Calculated properties

formula	symmetry	case	theory	transition level above valence band (+3/+2) [eV]	transition level below conduction band (+3/+2) [eV]	transition level above valence band (+2/+1) [eV]	transition level below conduction band (+2/+1) [eV]	transition level above valence band (+1/0) [eV]	transition level below conduction band (+1/0) [eV]
scheelite-type ScVO4	I41/a	interstitial Sc	r²SCAN with HSE06 band edges	2.00	1.98	2.78	1.20	2.83	1.15